Simulation summary

* 2H-WSe₂:As (P63/mmc, 6.25% Se-site substitution, [As] = 2.0×10²¹ cm⁻³), layered bulk, periodic dopants (q = 0), undoped r2SCAN+rVV10 cell, w/o SOC: HSE06 on r2SCAN+rVV10 geometries (remark: not checked against measurements) energy of the conduction valley at 0.25 of the way from K to H relative to the band edge (undoped host) 0.259 eV, change on doping in the energy of the conduction valley at 0.25 of the way from K to H relative to the band edge -0.023 eV, depth of the valence valley at K below the valence band edge (undoped host) 0.192 eV, change on doping in the depth of the valence valley at K below the valence band edge 0.159 eV